Formula & Space group & Case & Functional & Result \\
\hline
Zr2Nb3Co4CuSn5 & I-4m2 & - & r2SCAN meta-GGA & shear modulus G 81 GPa; modulus of elasticity in tension 205 GPa \\
ruthenium ditelluride (RuTe2) & Pa-3 & - & r2SCAN meta-GGA & calculated smallest direct gap 0.52 eV \\
calcium gallate (CaGa2O4) & Pna2_1 & - & r2SCAN meta-GGA & calculated energy band gap 3.77 eV \\
RbCuSe & P63/mmc & (11-24) surface & r2SCAN+rVV10 & γ_surf 0.41 J/m2 \\
LuCdF5 & P21/c & - & PBE0, of the electrons alone, at long wavelengths & refractive index 1.571; birefringence 0.009 \\
La2ZnO4 & Pnma & - & an independent-particle absorption spectrum (r2SCAN, shifted to HSE06's gap) & calculated absorption onset relative to the band gap 0.23 eV; refractive-index anisotropy at 589 nm 0.025; real refractive index (589 nm) 1.95 \\
Rb3Ag & P21/m & - & r2SCAN meta-GGA & formation energy per atom 0.04 eV per atom \\
ZnSiSb2 & I-42d & temperature: 600, bands: hse06, carriers: electrons, doping: 19 & phonons at Γ and the response to a field (r2SCAN) & total (electronic + ionic) dielectric constant passed to AMSET 15.2; effective polar optical phonon energy 26 meV \\